orthorhombic In₄IrPtSr₂ in Amm2 by vdW-DF2 => cell volume per atom 27.3 Å³ per atom
Ag2ZnGeSeTe3 in Cm by r2SCAN+SOC => calculated band-gap energy 0.00 eV
tetragonal Ag₄LaMg₂ in I4/mmm by vdW-DF2 => heat of formation -0.34 eV atom⁻¹
tetragonal AuLu₃Ni₂ in P4/mmm by PBEsol => average DOS within approximately ±0.2 eV of the Fermi level 0.643 states/eV per atom, polycrystalline shear modulus in the Voigt-Reuss-Hill approximation 42.94 GPa, VRH Young's modulus 113.5 GPa, c11 151.8 GPa, c12 81.35 GPa, c13 79.18 GPa
monoclinic AsNb₂P in Cm by PBEsol => polycrystalline shear modulus in the Voigt-Reuss-Hill approximation 103.8 GPa, VRH Young's modulus 263.1 GPa, ν_VRH 0.268, longitudinal wave speed c_L in a polycrystal 6.643 km s⁻¹, S-wave velocity of the polycrystalline material 3.742 km s⁻¹, Debye temperature from elastic constants 488.4 K
tetragonal HgSe₄SiTl₂ in I4̄2m, P = 2 GPa by r²SCAN => cell volume per atom 26.1 Å³ per atom
tetragonal GeNbNi in P4/nmm by MACE-MPA-0 (machine-learned potential) => cell volume per atom 14.6 Å³ per atom
Ti4AlC2S in P-6m2 by r²SCAN => ρ_ab (phonon-limited, 300 K) 14.18 uOhm cm, phonon contribution to the c-axis resistivity at room temperature 32.44 uOhm cm, e-ph coupling constant 0.132, conduction-electron mean free path at room temperature 16.15 nm
orthorhombic Au₄Cs₂KRbSe₄ in Imm2, -2% uniaxial strain parallel to [100] by PBEsol => cell volume per atom 32.6 Å³ per atom
monoclinic Bi₂SSeTe in P2/m by HSE06 => calculated band-gap energy 0.69 eV
ZrMoN2 in Pmmn, on the lattice of ZrTiN2 by HISS+SOC => average DOS within approximately ±0.2 eV of the Fermi level 0.400 states/eV per atom
hexagonal Ba₃Ga₄Si₄Sr in P6̄m2, -0.75% uniaxial strain parallel to [0001] by PBEsol => softest optical mode frequency at q = 0 (negative if unstable) 19.53 1/cm
rhombohedral Br₆CdLi₂Sn in R3, +1.5% biaxial strain in (101̄0), no Poisson relaxation by MACE-MPA-0 (machine-learned potential) (remark: without LO-TO splitting) => highest Γ-point phonon frequency 204 1/cm
3R graphite (C), P = 1.5 GPa by optPBE-vdW => softest optical mode frequency at q = 0 (negative if unstable) 851.1 1/cm
Cs3RbN6I2 in P4 by LDA => heat of formation -0.92 eV atom⁻¹
Cs2GeP2 in Ibam by HSEsol+SOC => calculated minimum vertical band gap 2.359 eV
stannite-type CdCu₂SiTe₄ by optB88-vdW => cell volume per atom 29.4 Å³ per atom
tetragonal AlInN₂ in I4̄2d, -1.5% uniaxial strain parallel to [001] by revPBE0 => calculated minimum vertical band gap 3.220 eV [expt.: Al0.5In0.5N (alloy, wurtzite, P63mc): optical gap 2.56 eV (film, sputtered on sapphire, degenerate n-type 10^20-10^21 cm-3, Burstein-Moss shifted)]
cubic Al₄N₃P in Pm3̄m by TM => hole effective mass m_h* harmonically averaged over directions 0.424 mₑ
rhombohedral PbSSeSn in R3m, +1.6% uniaxial strain parallel to [11̄00] by CHGNet 0.3.0 (machine-learned potential) (remark: doubtful: the cells may differ in a second way, such as a distortion that only some of them made, so their differences needn't come from the stated change; without LO-TO splitting) => highest Γ-point phonon frequency 152 1/cm
trigonal MoSSe₃Sn in P3m1 by r2SCAN-L => average DOS within approximately ±0.2 eV of the Fermi level 0.345 states/eV per atom
B19 VPt in Pmma, +0.8% uniaxial strain along [010] by PBEsol => softest optical mode frequency at q = 0 (negative if unstable) 93.96 1/cm
TaGe in I41md by PBEsol (remark: without LO-TO splitting) => highest Γ-point phonon frequency 262 1/cm
MgRuIn in Pmmm by r²SCAN => density ρ 6.527 g/cm³, avg. NN distance r_NN 2.706 Å, cell length a 3.024 Å, lattice parameter b 4.477 Å, cell parameter along the c axis 4.514 Å, avg. NN distance at the In site (4 neighbors) 2.701 Å